First-principles data

4H-carborundum, Ca_Si defect, 4H polytype, charge 0, spin 1, on the quasi-cubic site of Si, about Cs symmetry, nucleus: Si with 4 C at 1.87 to 1.89 Å, 4.49 Å from the atom with the most spin, mean of 2 alike by DD-PBE0 on HSE06 geometries -> Voronoi spin population of the atom 0.009 electrons
monoclinic HfO2 in P21/c, F on O's site next to Ti on Hf's site, charge -1, spin 1, on the O site with 3 Hf at a mean 2.08 Å, about C1 symmetry, nucleus: Ti with 6 O at 2.13 to 2.34 Å and 1 F at 2.22 Å, part of the defect and with the most spin by DD-PBE0 on HSE06 geometries -> Voronoi spin population of the atom 1.638 electrons